Calculated properties

Q: What does HSE06-D3(BJ)//r2SCAN+rVV10 give for the etch step (*Si)2SiF2 + HF(g) + NH3(g) → (*Si)SiF3 + *SiH + NH3(g) (HF breaking the Si-Si back bond, with NH3 as the proton's relay; once the site has reacted with 1 HF) on H-terminated Si(100)-(2×1), one H per dimer atom (surface unit cell of 1.18 nm²) (remark: r2SCAN+rVV10 missed its lab check on barriers)?
A: The activation energy E_a, referenced to the adsorbed state is 0.66 eV, the energy of the TS referenced to the separated reactants is -0.24 eV and the barrier for the reverse step, starting from the adsorbed products is 1.03 eV.

Q: What does r2SCAN+rVV10 give for the etch step CH3F(g) → CH3 (on 1 N) + F (on 1 Si) (CH3F breaking its C-F bond) on bare β-Si3N4(0001) (1.50 nm² cell) (remark: not checked against measurements; a lower path may exist; the surface is metastable, as it has a lower form)?
A: The forward barrier from the adsorbed state is 0.69 eV, the ΔE‡ measured from the separated reactants is -0.54 eV and the E_a (reverse) is 3.97 eV.

Q: What does r2SCAN+rVV10//rev-vdW-DF2 give for the reaction 19/3 AlI3(g) + 5 NiCl2(g) → Ni5Al3(s) + 10/3 AlCl3(g) + 19/2 I2(g) (remark: this method missed its lab check, putting depositions too far uphill)?
A: The electronic energy of reaction is -1.30 eV, the Δ_rG at 200 °C, p_i = 1 bar for every gas is -0.86 eV, the Δ_rG at 300 °C, p_i = 1 bar for every gas is -0.76 eV and the Δ_rG at 400 °C, p_i = 1 bar for every gas is -0.66 eV.

Q: What does HSE06 give for F occupying the oxygen site in amorphous 4:1:1 In-Ga-Zn oxide (replacing O that was bonded to In at 2.12, 2.15, 2.17 and 2.20 Å, Fermi energy at the conduction band edge, with respect to ½F₂ and ½O₂) (remark: a learned potential made the glass; not checked against measurements; one site in one model; includes a lasting rearrangement of the glass)?
A: The defect formation energy E^f[X^q] for q = -1 is 1.14 eV.

Q: What does HSE06 at r2SCAN's lattice give for a H interstitial defect paired with a N-on-O substitution (Hᵢ–N_O) in zincite (zinc(II) oxide) (charge 0, Cs symmetry, local vibrational mode: the 2nd highest of 3, a bend or wag of H across its bond to N)?
A: The ν_harm is 826 cm⁻¹.

Q: What does r2SCAN+rVV10 give for one Ne atom in amorphous Si2N2O (at one cell's bottleneck, in a ring of 5 Si, 4 N and 1 O atoms, centred 2.07 Å from the nearest atom of the undisturbed glass, closest contact Ne to N 2.31 Å, at the transition state) (remark: a learned potential made the glass)?
A: The neon partial charge from Bader analysis is -0.07 e, the largest single-atom displacement of the glass network is 0.26 angstrom and the glass strain energy is 0.36 eV.

Q: What does ωB97M-V/SMD//B3LYP-D4 with no outer waters give for the aqueous conversion of [Co(C2H8N2)2(H2O)2]²⁺ (octahedral, quartet, ligand bound by 4 amine N) to [Co(C2H8N2)2(H2O)]²⁺ (square pyramidal, doublet, ligand bound by 4 amine N) (balanced by liquid water; ligand, in any protonation state: ethylenediamine) (remark: not checked against measurements)?
A: The ΔG° at 25 °C is 19.4 kJ/mol.

Q: What does ωB97M-V/SMD//B3LYP-D4 with 12 explicit outer waters give for aqueous HSO3⁻ (singlet, protonated at O; ligand, in any protonation state: sulfite)?
A: The avg. total IAO charge on outer H₂O is -0.28 e.